## CdAlSbSe [R3m], -3.6% biaxial strain in the (0001) plane, other dimensions held
PBEsol0 results
calculated band gap: 1.79 eV

## Nb2Al [I4/mmm, No. 139]
HSEsol+SOC results
calculated band gap: 0.00 eV
experimental value: Nb2Al (P42/mnm): band gap = 0 eV (a metal, no gap)

## YAgSn2S4 [P2/m, No. 10], -2% uniaxial strain along [001]
LDA results
calculated band gap: 0.26 eV

## InGaAlN3 [P6_3mc, No. 186]
LAK results
calculated band gap: 1.67 eV